* Mo8Ru (I4/mmm), (110) surface, 19.8 Å film: DFT-PBEsol density of states within about 0.2 eV of the Fermi level 1.031 states/eV per atom
* NbMo8 (No. 139): PET-OMAD-S (machine-learned potential) lowest optical phonon at the zone centre (negative if imaginary) 140.6 cm⁻¹
* HgZn2S3 (Fdd2), (010) surface, 11.7 Å film: DFT-PBEsol ionization energy 5.9 eV
* Ba3ScNb2O9 (No. 164): DFT (r2SCAN) density of states within about 0.4 eV of the Fermi level 0.216 states/eV per atom
* Sn3PtS5Se3 (No. 156), Sn-site Al (site 2 of 3), substituted fraction x = 1/9: rev-vdW-DF2 calculated widest gap near the Fermi level 0.279 eV, calculated gap between filled and empty levels 0.000 eV
* WP2 (C2/m), Cl substituting for P (8-fold site), 4.17% Cl: hybrid DFT (HSE06) density of states within about 0.4 eV of the Fermi level 0.199 states/eV per atom
* InSb2Te4 (No. 166), free-standing 2D crystal, 2L: r2SCAN+D3(BJ) density of states within about 0.2 eV of the Fermi level 0.430 states/eV per atom
* Ti2MnFe (No. 123): DFT (r2SCAN) (remark: doubtful; without LO-TO splitting) highest zone-center phonon frequency 275 cm-1